DFT results

Formula & Symmetry & System & Functional & Remark & ΔE_overall per atom removed [eV] \\
\hline
amorphous ZrF4 & - & reaction Zr* + 4 F* + 2 CO(g) → Zr vacancy + ZrF4(CO)2(g) at a top Zr atom (originally bonded to 6 F), 1.39 nm² cell & rev-vdW-DF2//r2SCAN+rVV10 & not checked against measurements; one site of one small amorphous model & 1.91 \\
HfF4 (100) with one HfF4 unit added & - & reaction Hf* + 4 F* + 4 HBr(g) → HfBr4(g) + 4 HF(g) at the added Hf atom (originally bonded to 6 F), surface unit cell of 1.52 nm² & rev-vdW-DF2//r2SCAN+rVV10 & r2SCAN+rVV10 missed its lab check on which materials etch & 2.26 \\
fluorinated monoclinic ZrO2(-111), with 18.0 F per nm² & - & reaction Zr* + 4 F* + 2 iPrOH(g) → Zr vacancy + ZrF2(OiPr)2(g) + 2 HF(g) at a top Zr atom (originally bonded to 6 F; already out on the surface, 6.4 Å from its lattice site), in a rebuilt form of the surface, 1.33 nm² cell & RPBE//r2SCAN+rVV10 & r2SCAN+rVV10 missed its lab check on which materials etch; the last uptake includes an O atom's return to its site; the surface has many rebuilt forms, and lower ones may exist; the surface is metastable, as it has a lower form & 1.84 \\
fluorinated rutile SnO2(110), with 9.3 F per nm² & - & reaction Sn* + 4 F* + 3 Si(CH3)3(OCH3)(g) → Sn vacancy + SnF(OCH3)3(g) + 3 SiF(CH3)3(g) at a top Sn atom (originally bonded to 5 O and 1 F), 1.29 nm² cell & HSE06-D3(BJ)//r2SCAN+rVV10 & r2SCAN+rVV10 missed its lab check on which materials etch; sensitive to the slab's thickness; the last uptake includes an O atom's return to its site & 4.97 \\
ScF3 bulk phase & Pm-3m & etch reaction ScF3(s) + THF(g) → ScF3(THF)(g) & HSE06-D3(BJ)//r2SCAN+rVV10 & only r2SCAN+rVV10 has a lab check's verdict & 2.23 \\
NiF2(110) surface & - & reaction Ni* + 2 F* + 2 Ga(NMe2)3(g) → Ni vacancy + Ni(NMe2)2(g) + 2 GaF(NMe2)2(g) at a top Ni atom (originally bonded to 5 F), surface unit cell of 1.20 nm² & HSE06-D3(BJ)//r2SCAN+rVV10 & r2SCAN+rVV10 missed its lab check on which materials etch; its electronic state is in doubt & 4.62 \\
amorphous GaF3 & - & reaction Ga* + 3 F* + HCOOH(g) → Ga vacancy + GaF2(HCOO)(g) + HF(g) at a top Ga atom (originally bonded to 5 F), 1.39 nm² cell & ωB97M-V//r2SCAN+rVV10 & r2SCAN+rVV10 missed its lab check on which materials etch; one site of one small amorphous model & 2.54 \\
LaF3 bulk phase & P-3c1 & etch reaction LaF3(s) + 2 H2O(g) → LaF(OH)2(g) + 2 HF(g) & r2SCAN+rVV10 & - & 6.02 \\
δ-ZnCl2(100) & - & reaction Zn* + 2 Cl* + 2 PEt3(g) → Zn vacancy + ZnCl2(PEt3)2(g) at a top Zn atom (originally bonded to 4 Cl), 1.82 nm² cell & RPBE//r2SCAN+rVV10 & not checked against measurements & -0.04 \\
SnF4(001) surface & - & reaction Sn* + 4 F* + 4 HI(g) → Sn vacancy + SnI4(g) + 4 HF(g) at a top Sn atom (originally bonded to 6 F), surface unit cell of 1.65 nm² & HSE06-D3(BJ)//r2SCAN+rVV10 & r2SCAN+rVV10 missed its lab check on which materials etch & 0.91 \\
six-coordinate site of α-AlF3(01-12) & - & reaction Al* + 3 F* + 3 Sn(acac)2(g) → Al vacancy + Al(acac)3(g) + 3 SnF(acac)(g) at a top Al atom (originally bonded to 6 F), surface unit cell of 1.92 nm² & ωB97M-V//r2SCAN+rVV10 & r2SCAN+rVV10 missed its lab check on which materials etch & 3.74 \\
LaCl3(10-10) & - & reaction La* + 3 Cl* + 3 Hdmae(g) → La vacancy + La(dmae)3(g) + 3 HCl(g) (dmae = 2-dimethylaminoethoxide) at a top La atom (originally bonded to 8 Cl), 1.96 nm² cell & r2SCAN+rVV10 & this method missed its lab check on which materials etch & 5.35 \\
Ga2O3 bulk phase & C2/m & etch reaction 1/2 Ga2O3(s) + 3 HCl(g) + THF(g) → GaCl3(THF)(g) + 1.5 H2O(g) & rev-vdW-DF2//r2SCAN+rVV10 & only r2SCAN+rVV10 has a lab check's verdict & -1.29 \\
YF3(010) surface & - & reaction Y* + 3 F* + 2 HCOOH(g) → Y vacancy + YF(HCOO)2(g) + 2 HF(g) at a top Y atom (originally bonded to 8 F), surface unit cell of 1.66 nm² & r2SCAN+rVV10 & this method missed its lab check on which materials etch & 5.96 \\
PdCl2 bulk phase & Pnnm & etch reaction PdCl2(s) + 2 H(Me2amd)(g) → Pd(Me2amd)2(g) + 2 HCl(g) (Me2amd = N,N'-dimethylacetamidinate) & RPBE//r2SCAN+rVV10 & only r2SCAN+rVV10 has a lab check's verdict & 1.10 \\
fluorinated (111) facet of bixbyite Y2O3 carrying 3.1 F per square nanometre & - & reaction Y* + 3 F* + 3 HI(g) → Y vacancy + YI3(g) + 3 HF(g) at a top Y atom (originally bonded to 3 O and 3 F), surface unit cell of 1.94 nm² & r2SCAN+rVV10 & this method missed its lab check on which materials etch & 8.99 \\